Simulation summary

When an In atom (neighbours O at 2.06, 2.07, 2.07 and 2.08 Å; nearest metal In at 3.26 Å; 2.54 Å from the defect) at an O vacancy (charge +1; the missing O was bonded to 4 In; nearest metals In at 2.2 Å, In at 2.3 Å, In at 2.5 Å, In at 2.5 Å and Ga at 3.5 Å) in low-density a-InGaZnO$_{4}$ (ρ = 5.53 g/cm³) is calculated with r²SCAN (remark: not checked against measurements; a learned potential made the glass; this method's Ga and In couplings were 30 to 70% too small in two measured radicals; the isotropic part lacks core polarization; this form is never the stable one in HSE06), the ¹¹⁵In isotropic hyperfine coupling constant is 66.6 MHz, the principal ¹¹⁵In hyperfine coupling constant of least magnitude is 65.1 MHz, the intermediate-magnitude principal value of the ¹¹⁵In hyperfine tensor is 66.0 MHz and the principal ¹¹⁵In hyperfine coupling constant of greatest magnitude is 68.6 MHz.
When an In atom (neighbours O at 2.06, 2.09, 2.14, 2.21 and 2.35 Å; nearest metal Ga at 2.92 Å; 2.71 Å from the defect) at an O vacancy (charge +1; the missing O was bonded to 3 In and 1 Zn; nearest metals In at 2.1 Å, In at 2.3 Å, Zn at 2.6 Å, In at 2.7 Å and Zn at 2.9 Å) in amorphous In-Ga-Zn oxide (In:Ga:Zn = 3:1:1) is calculated with HSE06 on r²SCAN geometries (remark: not checked against measurements; a learned potential made the glass; it may ionize in a larger cell; this method's Ga and In couplings were 30 to 70% too small in two measured radicals; the isotropic part lacks core polarization; this form is never the stable one in HSE06), the ¹¹⁵In isotropic hyperfine coupling constant is 247 MHz, the principal ¹¹⁵In hyperfine coupling constant of least magnitude is 244 MHz, the intermediate-magnitude principal value of the ¹¹⁵In hyperfine tensor is 245 MHz and the principal ¹¹⁵In hyperfine coupling constant of greatest magnitude is 253 MHz.
When an In atom (neighbours O at 2.09, 2.12, 2.19, 2.24, 2.35 and 2.49 Å; nearest metal Zn at 2.97 Å; 4.72 Å from the defect) at an O vacancy (charge +1; the missing O was bonded to 1 In and 2 Ga; nearest metals Ga at 1.6 Å, Ga at 2.0 Å, In at 2.5 Å, Zn at 3.4 Å and Zn at 3.5 Å) in amorphous In-Ga-Zn oxide (In:Ga:Zn = 2:1:2) is calculated with HSE06 on r²SCAN geometries (remark: not checked against measurements; a learned potential made the glass; the structure isn't a minimum in HSE06; it may ionize in a larger cell; this method's Ga and In couplings were 30 to 70% too small in two measured radicals; the isotropic part lacks core polarization; this form is never the stable one in HSE06), the ¹¹⁵In isotropic hyperfine coupling constant is 40.1 MHz, the principal ¹¹⁵In hyperfine coupling constant of least magnitude is 39.3 MHz, the intermediate-magnitude principal value of the ¹¹⁵In hyperfine tensor is 39.5 MHz and the principal ¹¹⁵In hyperfine coupling constant of greatest magnitude is 41.6 MHz.
When an In atom (neighbours O at 2.10, 2.15, 2.16, 2.20, 2.25 and 2.46 Å; nearest metal In at 3.13 Å; 5.1 Å from the defect) at an O vacancy (charge +1; the missing O was bonded to 2 In and 1 Ga; nearest metals In at 1.8 Å, In at 2.1 Å, Ga at 2.6 Å, Ga at 3.2 Å and Ga at 3.4 Å) in amorphous In-Ga oxide (In:Ga = 2:1) is calculated with LAK on r²SCAN geometries (remark: not checked against measurements; a learned potential made the glass; the isotropic part lacks core polarization; this form is never the stable one in HSE06), the ¹¹⁵In isotropic hyperfine coupling constant is 127 MHz, the principal ¹¹⁵In hyperfine coupling constant of least magnitude is 123 MHz, the intermediate-magnitude principal value of the ¹¹⁵In hyperfine tensor is 123 MHz and the principal ¹¹⁵In hyperfine coupling constant of greatest magnitude is 135 MHz.
When an In atom (neighbours O at 2.13, 2.13, 2.17, 2.21, 2.23 and 2.45 Å; nearest metal In at 3.13 Å; 2.57 Å from the defect) at interstitial H (charge 0; as H on metal; nearest metals Zn at 1.8 Å, Zn at 1.9 Å, Zn at 2.4 Å, In at 2.6 Å and In at 2.9 Å) in amorphous In-Zn oxide (In:Zn = 2:1) is calculated with HSE06 on r²SCAN geometries (remark: a learned potential made the glass; the structure isn't a minimum in HSE06; this method's Ga and In couplings were 30 to 70% too small in two measured radicals; the isotropic part lacks core polarization; this form is never the stable one in HSE06), the ¹¹⁵In isotropic hyperfine coupling constant is -54.9 MHz, the principal ¹¹⁵In hyperfine coupling constant of least magnitude is -52.2 MHz, the intermediate-magnitude principal value of the ¹¹⁵In hyperfine tensor is -55.4 MHz and the principal ¹¹⁵In hyperfine coupling constant of greatest magnitude is -57.1 MHz.
When an In atom (neighbours O at 2.09, 2.10, 2.16, 2.19 and 2.23 Å; nearest metal Ga at 3.16 Å; 2.49 Å from the defect) at an O vacancy (charge +1; the missing O was bonded to 3 In and 1 Ga; nearest metals Ga at 1.8 Å, In at 2.4 Å, In at 2.5 Å, In at 2.6 Å and Zn at 3.0 Å) in amorphous In-Ga-Zn-O (In:Ga:Zn = 1:3:2) is calculated with LAK on r²SCAN geometries (remark: not checked against measurements; a learned potential made the glass; the isotropic part lacks core polarization; this form is never the stable one in HSE06), the ¹¹⁵In isotropic hyperfine coupling constant is 70.0 MHz, the principal ¹¹⁵In hyperfine coupling constant of least magnitude is 66.0 MHz, the intermediate-magnitude principal value of the ¹¹⁵In hyperfine tensor is 67.0 MHz and the principal ¹¹⁵In hyperfine coupling constant of greatest magnitude is 77.0 MHz.
We ran LAK on r²SCAN geometries on an In atom (neighbours O at 2.08, 2.11, 2.18, 2.18 and 2.49 Å; nearest metal Ga at 3.20 Å; 5.49 Å from the defect) at an O vacancy (charge +1; the missing O was bonded to 1 In and 2 Ga; nearest metals Ga at 1.8 Å, In at 2.1 Å, Ga at 2.6 Å, Ga at 3.4 Å and Ga at 3.7 Å) in amorphous In-Ga-Zn-O (In:Ga:Zn = 2:3:1) (remark: not checked against measurements; a learned potential made the glass; the isotropic part lacks core polarization; this form is never the stable one in HSE06) and found that its ¹¹⁵In isotropic hyperfine coupling constant is 43.3 MHz, its principal ¹¹⁵In hyperfine coupling constant of least magnitude is 42.6 MHz, its intermediate-magnitude principal value of the ¹¹⁵In hyperfine tensor is 42.7 MHz and its principal ¹¹⁵In hyperfine coupling constant of greatest magnitude is 44.5 MHz.
When an In atom (neighbours O at 2.07, 2.08, 2.12 and 2.25 Å; nearest metal Ga at 2.96 Å; 2.14 Å from the defect) with the most spin in its sphere at an O vacancy (charge +1; the missing O was bonded to 2 In and 1 Ga; nearest metals Ga at 1.8 Å, In at 2.1 Å, In at 2.4 Å, In at 2.8 Å and Ga at 3.4 Å) in amorphous In-Ga-Zn-O (In:Ga:Zn = 2:1:1) is calculated with LAK on r²SCAN geometries (remark: not checked against measurements; a learned potential made the glass; the isotropic part lacks core polarization; this form is never the stable one in HSE06), the ¹¹⁵In isotropic hyperfine coupling constant is 1925 MHz, the principal ¹¹⁵In hyperfine coupling constant of least magnitude is 1847 MHz, the intermediate-magnitude principal value of the ¹¹⁵In hyperfine tensor is 1851 MHz and the principal ¹¹⁵In hyperfine coupling constant of greatest magnitude is 2076 MHz.